HSE12 predicts that Sc3As2S (P-3m1) has a volume per atom of 19 Å3/atom.
PBEsol gives K2ScInI4Br2 (P-1) a harmonic mean of the directional hole effective masses of 0.747 m0, a Voigt–Reuss–Hill shear modulus of 5.53 GPa, a VRH-averaged elastic modulus E of 14.73 GPa, a Poisson's ratio ν_H in the Hill approximation of 0.332 and a polycrystalline longitudinal sound velocity of 2.389 km/s.
r2SCAN gives BiTaO₄ (Cmc2₁) a heat of formation of -2.4 eV per atom.
r2SCAN+D4 predicts that MgZn4S5 (I-4) has a harmonic mean of the directional hole effective masses of 0.459 m0.
HSE06 gives Ag₂Ga₂S₃Te (C2) (-1.5% biaxial strain in the (010) plane) a volume per atom of 24 Å3/atom.
BEEF-vdW predicts that Tl₂In₃Cl₂Br₃ (Cm) (remark: doubtful: the cell and its end members may not have kept one structure) has a mixing energy relative to Tl₅Cl₂Br₃ and In₅Cl₂Br₃ in the C2/m structure of 0.604 meV per atom.
PBEsol+DMFT predicts that MnFe₂Al₃ (P4/mmm) (at 8 GPa) has a maximum long-time d-shell magnetic moment in the paramagnetic phase of 2.085 Bohr magnetons and a maximum equal-time d-shell moment of 2.636 Bohr magnetons.
DD-RSH-CAM gives K2NiF4-type Ba₂SnO₄ (+1% uniaxial strain along [001], other dimensions held) a theoretical electronic band gap of 5.5 eV.
r2SCAN+rVV10 predicts that CaMnBr₄Cl₂ (C2) has a crystal density of 3.570 g/cm3, a mean distance to the closest neighbouring atom of 2.423 Å, a cell parameter a of 6.719 Å, a lattice constant b of 11.59 Å, a cell parameter along the c axis of 6.207 Å and a ∠(a, c) of the conventional cell of 110.9 deg.
SevenNet-0 (machine-learned potential) gives KAuSeS (Pmc2₁) a volume per atom of 27 Å3/atom.
HSE06 gives Lu₂Sn (P6₃/mmc) a theoretical electronic band gap of 0.0 eV.
PBEsol predicts that La₄Pt (P2/m) has an average distance from the La site to the atoms in its nearest-neighbour shell of 2.879 Å.
SevenNet-l3i5 (machine-learned potential) gives Sc2HfN3 (I4/mmm) a lowest zone-centre optic mode frequency (negative when imaginary) of 148.4 cm^-1.
r2SCAN predicts that GaB₂NAs₂ (P3m1) has a bulk modulus B_0 of 146 GPa.
HISS predicts that MgV₂F₆ (C2/m) (remark: not the ground state) has a magnetization M of 0.7 Bohr magnetons per atom.
PET-MAD-S 1.6 (machine-learned potential) gives VPdAl₂ (P4/mmm) a lowest zone-centre optic mode frequency (negative when imaginary) of 134.8 cm^-1.